Q: What does r2SCAN on HSE06 geometries give for the vacancy–hydrogen complex (V_Ga–H_i) in gallium arsenide (charge -1, spin 1/2, about Cs symmetry, nucleus: As with 3 Ga at 2.43 to 2.46 Å, with the most spin, mean of 2 alike) (remark: probably depends on the cell's size)?
A: The arsenic-75 quadrupolar coupling constant CQ is 34.8 MHz and the N↑ − N↓ in the atom's Voronoi cell is 0.216 electrons.